{"formula": "vitreous Al2SiO5", "case": "reaction Si-O + H2 → Si-H + H-O of one molecule with one Si-O bond, at a typical Si–O–Si linkage of 144°, breaking bond 1.61 Å, target Si bonded to 4 O, leaving O to 2 Si", "xc": "r²SCAN+rVV10", "remark": "a learned potential made the glass; other bonds change too", "zero-point energy (ZPE) contribution to the transition state energy, referenced to the isolated molecule and the empty glass [eV]": 0.13}
{"formula": "Si3N4(0001) (beta phase) with surface concentrations of 6.0 × 10¹⁴ F/cm² and 6.0 × 10¹⁴ NH/cm²", "case": "etch step (*N)SiF3 + Cl(g) → *N• + SiClF3(g) (Cl• breaking the last Si-N back bond, from the Si side; once the site has reacted with 2 HF), 1.50 nm² supercell", "xc": "r²SCAN+rVV10", "remark": "without the halogen atom's spin-orbit coupling", "ZPE correction to ETS (referenced to separated reactants) [eV]": -0.02, "change in zero-point energy on adsorption, before reaction [eV]": 0.02, "ZPVE correction to ΔE_rxn (separated products relative to separated reactants) [eV]": -0.03}
{"formula": "vitreous HfSiO4", "case": "reaction Si-O + HBr → Si-Br + H-O of one molecule with one Si-O bond, at a typical Si–O–Si linkage of 138°, breaking bond 1.62 Å, target Si bonded to 4 O, leaving O to 2 Si", "xc": "r²SCAN+rVV10", "remark": "a learned potential made the glass; rough, as the saddle's unstable mode wasn't resolved", "zero-point energy (ZPE) contribution to the transition state energy, referenced to the isolated molecule and the empty glass [eV]": 0.09}
{"formula": "vitreous Nb2O5", "case": "reaction Nb-O + CH3OH → Nb-OCH3 + H-O of one molecule with one Nb-O bond, at a typical Nb–O–Nb linkage of 136°, breaking bond 1.83 Å, target Nb bonded to 5 O, leaving O to 2 Nb", "xc": "r²SCAN+rVV10", "remark": "a learned potential made the glass; other bonds change too; the attacked bond doesn't fully break; includes a lasting rearrangement of the glass; the search may have missed a lower form", "zero-point energy (ZPE) contribution to the transition state energy, referenced to the isolated molecule and the empty glass [eV]": -0.05, "ZPVE contribution to the reaction energy ΔEr (w.r.t. the gas-phase reactant and guest-free glass) [eV]": 0.07}